DFT results

According to hybrid DFT (HSE06), a (100)-oriented Pb₂SnSSe₂ surface (Imm2) (8.5 Å slab) has a VBM depth below vacuum of 4.8 eV.

At the hybrid DFT (HSE06) level, the (100) surface of In2TiO3 (Pnma) (17.9 Å film) shows a VBM depth below vacuum of 4.8 eV.

At the vdW-DF-C09 level, the (001) surface of ZnVO3 (P-1) (5.0 Å film) shows a VBM depth below vacuum of 4.3 eV.

According to sX-LDA, a (110)-oriented CdHg₂Se₂Te surface (Cmc2₁) (13.2 Å slab) has a VBM depth below vacuum of 5.9 eV.

At the rev-vdW-DF2 level, a sheet of HfSeHBr (R3m) (1 layer) (remark: doubtful) shows a VBM depth below vacuum of 6.3 eV.

At the DFT (r2SCAN) level, a freestanding sheet of ZnB₂C₈N₈ (zinc tetracyanidoborate) shows a VBM depth below vacuum of 10.1 eV.

According to EV93, a (100)-oriented InAl₅As₆ surface (C2) (18.3 Å slab) has a VBM depth below vacuum of 5.0 eV.

According to HISS, a (110)-oriented Rb₂Cd₂SSe₂ surface (C2/m) (12.2 Å slab) has a VBM depth below vacuum of 4.8 eV.